First-principles data

With DFT (r2SCAN), we obtain for Li2GeTeO6 (R3) a bulk modulus B of 164 GPa. Calculations on OsAl2 (I4/mmm) with DFT (r2SCAN) yield a bulk modulus B of 206 GPa. With DFT (r2SCAN), we obtain for face-centered cubic thorium a bulk modulus B of 56 GPa. Measurements on Th (Fm-3m) find a bulk modulus of 54 GPa (fcc). With DFT (r2SCAN), we obtain for Pd3Tl (Pm-3m) a bulk modulus B of 148 GPa. With DFT (r2SCAN), we obtain for GdYN2 (R-3m) a bulk modulus B of 165 GPa. Calculations on TiFeSi (P-62m) (no spin) with DFT-PBE yield a bulk modulus B of 189 GPa. Calculations on PbAlF5 (P4/nmm) with r²SCAN+rVV10 yield a bulk modulus B of 91 GPa. With DFT-PBE, we obtain for Os4PbB4 (P42/n) a bulk modulus B of 240 GPa. With r²SCAN+rVV10, we obtain for thorium(IV) selenide (ThSe2) (Pnma) a bulk modulus B of 87 GPa. With DFT (r2SCAN), we obtain for BaCe2VN5 (Immm) a bulk modulus B of 165 GPa. Calculations on ScWB4 (P6/mmm) with DFT (r2SCAN) yield a bulk modulus B of 263 GPa. With r²SCAN+rVV10, we obtain for lithium antimony hexafluoride (LiSbF6) (R-3) a bulk modulus B of 27 GPa.